First-principles data

compound & experimental value & method & result \\
\hline
cubic strontium fluoride & zone-centre TO phonon = 219 cm⁻¹ (fluorite, 298 K) & r²SCAN0 & TO phonon at Γ 226 cm⁻¹ \\
bcc tantalum & bulk modulus = 200 GPa (300 K) & RPBE & bulk modulus 189 GPa \\